First-principles data

crystal & symmetry & system & theory & remark & result \\
\hline
monoclinic HfO2 & P21/c & C on O's site next to Sr on Hf's site, charge +2, on the O site with 3 Hf at 2.04 to 2.14 Å, atom: O with 1 C at 1.30 Å, 2 Hf at 2.17 to 2.41 Å and 1 Sr at 2.36 Å, 1.3 Å from the defect & r²SCAN ΔSCF & such values missed their lab check & core-level O 1s binding-energy shift (relative to the same site in the perfect crystal) 3.27 eV; core-level O 1s binding-energy shift (relative to the mean over O's sites in the perfect crystal) 3.03 eV; initial-state part of the O 1s shift (relative to the same site in the perfect crystal) 2.77 eV; final-state (screening) part of the O 1s shift (relative to the same site in the perfect crystal) 0.50 eV \\
Cu-doped ZnSe (F-43m, 6.9×10²⁰ cm⁻³, 3.12% of Zn sites substituted) & - & periodic dopants in the neutral charge state, lattice vectors of the r2SCAN-relaxed undoped host, spin-orbit effects omitted & TASK on r²SCAN geometries & not checked against measurements; its carriers are neither clearly free nor bound; the valence band edge is ill-defined & mean energy of the majority-spin Cu d level in the valence band (above the valence band edge) -0.22 eV; bottom of the majority-spin Cu d level in the valence band (above the valence band edge) -0.53 eV; top of the majority-spin Cu d level in the valence band (above the valence band edge) -0.08 eV; filling of the majority-spin Cu d level in the valence band 100 %; share on Cu of the majority-spin Cu d level in the valence band 33 % \\